Simulation summary

[rev-vdW-DF2] Cu(acac)2 adsorbed on bare Cu(111), coverage 0.67 per nm², intact: shortest bond from adsorbed Cu to substrate Cu = 2.53 Å